[GFN1-xTB (tight binding)] AlB5P6 in Amm2, pressure: 0.5 GPa: average DOS within approximately ±0.4 eV of the Fermi level = 0.098 states/eV per atom